Simulation summary

| formula | space group | theory | result |
|---|---|---|---|
| rhombohedral Cs<sub>4</sub>La<sub>3</sub>CeTe<sub>8</sub> | R-3m | r²SCAN+rVV10 | other spins edge below the valence band top 0.78 eV; other spins edge above the conduction band bottom 0.08 eV |
| triclinic Ag<sub>5</sub>Br<sub>7</sub> | P-1 | r²SCAN+rVV10 | nearest neighbours (Ag–Br) 2.66 Å |